First-principles data

With r2SCAN meta-GGA, we obtain for a (0001) slab of BaHgSn intermetallic (No. 194) (terminated by half a layer of Ba over HgSn) a tensile surface stress averaged over directions of -0.2 N/m.

Calculations on a (010) slab of V2S3 (vanadium(III) sulfide) (No. 2) (terminated by half a layer of VS2 over half a layer of VS2 and V2S2) with r2SCAN meta-GGA yield a tensile surface stress averaged over directions of 0.2 N/m.

Calculations on a (10-10) slab of Hf5NiSn3 intermetallic (No. 193) (terminated by Sn over Hf) with r2SCAN meta-GGA yield a tensile surface stress averaged over directions of 3.2 N/m.

With r2SCAN meta-GGA, we obtain for a (201) slab of Ni2SnP (nickel tin phosphide) (No. 62) (terminated by Sn over Ni) a tensile surface stress averaged over directions of 2.7 N/m.

With r2SCAN meta-GGA, we obtain for the (111) surface of Heusler Ru2MnSi (Fm-3m) (ending in half a plane of Si over Ru) a tensile surface stress averaged over directions of 0.6 N/m.

With r2SCAN meta-GGA, we obtain for a (110) slab of Mn2Au intermetallic (No. 139) (terminated by Mn2Au over Mn2Au) a tensile surface stress averaged over directions of 1.1 N/m.

Calculations on a (110) slab of Sc5ZrZn4 intermetallic (No. 123) (terminated by Sc5ZrZn4 over Sc5ZrZn4) with r2SCAN meta-GGA yield a tensile surface stress averaged over directions of 1.1 N/m.

With r2SCAN meta-GGA, we obtain for a (001) slab of Ag3AuF8 (silver gold fluoride) (No. 21) (terminated by half a layer of AgF2 over Ag) a tensile surface stress averaged over directions of -1.0 N/m.

With r2SCAN+rVV10, we obtain for a (100) slab of InF (indium monofluoride) (No. 129) (terminated by half a layer of InF over InF) a tensile surface stress averaged over directions of 0.2 N/m.

With r2SCAN meta-GGA, we obtain for the (100) surface of Sc5Rh2In4 (Pbam) (ending in Sc over In) a tensile surface stress averaged over directions of 0.7 N/m.

Calculations on a (211) slab of HoWB4 (holmium tungsten boride) (No. 55) (terminated by HoWB4 over HoWB4) with r2SCAN meta-GGA (remark: 4f levels left out) yield a tensile surface stress averaged over directions of 2.2 N/m.

Calculations on a (010)-oriented AgPSe surface (No. 62) (terminated by half a layer of AgPSe over AgPSe) with r2SCAN meta-GGA yield a tensile surface stress averaged over directions of 0.4 N/m.